Simulation summary

Ba₂Au₅SbAs₂ (space group #115) by HSE (remark: doubtful: it includes the strain energy of another functional's geometry) => energy of mixing from Ba2Au5As3 and Ba2Au5Sb3 in the P-4m2 structure 24.65 meV/atom
SbTe (space group #164), Mo on the Sb site (Mo_Sb) (site 1 of 3), on 1 of 18 sublattice sites by rVV10 (remark: doubtful) => substitution energy 1.2 eV